DFT results

[r2SCAN] InGaZnO4 (amorphous), O atom (neighbours Ga at 1.93 Å (which has 4 O), Zn at 2.04 Å (4 O), In at 2.07 Å (5 O), In at 2.45 Å (3 O); 3.47 Å from the defect) at an O vacancy holding one H (charge -1; as H on metal; the missing O was bonded to 1 Ga and 2 Zn; nearest metals Ga at 1.8 Å, Zn at 2.1 Å, In at 2.5 Å, Zn at 3.0 Å and Zn at 3.4 Å) (remark: such values missed their lab check; a learned potential made the glass; metals trap two of the electrons, and in HSE06 such forms are almost never as stable as charge +1; includes a lasting rearrangement of the glass): quadrupole coupling C_Q of ¹⁷O = -2.14 MHz, field-gradient asymmetry η = 0.68